Simulation summary

HSE06 gives the (2 0 -1) monoclinic Bi2Ba2O2S3 surface (space group C2/m) (outermost layer S, subsurface Bi, from the bulk band edges) an ionization energy of 5.2 eV.

r2SCAN+rVV10 predicts that the (11-20) hexagonal ZrI3 surface (space group P6_3/mcm) (outermost layer I (out of 3 I), subsurface 2 I (out of 3 I) and 2 Zr) has a surface relaxation Δz of the outer I atoms (relative to the slab center, outward positive) of 0.02 Å.

HSE06 gives a vacant O site in cubic In2CaO4 (space group Fd-3m) (remark: further charges may be stable) a transition level ε(2+/1+) measured from the VBM of 2.21 eV, a transition level ε(2+/1+) measured down from the CBM of 1.35 eV, a transition level ε(1+/0) measured from the VBM of 2.70 eV and a donor ionization energy (1+/0) of 0.86 eV.

PBE0 predicts that an O-on-N substitution next to the O interstitial in β-Si3N4 (space group P6_3/m) has a complex binding energy (energy released on pairing) for O_N^{1+} + O_i^{1-} → (O_N-O_i)^{0} of 2.23 eV.

r2SCAN predicts that a B-on-Ga substitution next to a N-on-As substitution in ZB GaAs (remark: B_Ga–N_As(-2) has rearranged away from the named sites) has a transition level ε(0/2-) measured from the VBM of 0.52 eV.

HSE06 predicts that a Be-on-In substitution next to a Be-on-In substitution in zinc-blende InP has a complex binding energy (energy released on pairing) for Fermi energy at mid-gap of -0.39 eV and a complex binding energy (energy released on pairing) for Fermi energy at the conduction band edge of -0.39 eV.

r2SCAN gives the (1 0 0) tetragonal CoLaSb2 surface (space group P4/nmm) (outermost layer CoLaSb2, subsurface CoLaSb2) a directionally averaged tensile surface stress of 0.5 N/m.

r2SCAN gives the (3 1 1) monoclinic ZnGd2O4 surface (space group C2/m) (outermost layer half a plane of Gd2ZnO, subsurface half a plane of O, half a plane of O, half a plane of Gd2ZnO and Gd2ZnO, from the bulk band edges) an electron affinity χ of 1.8 eV.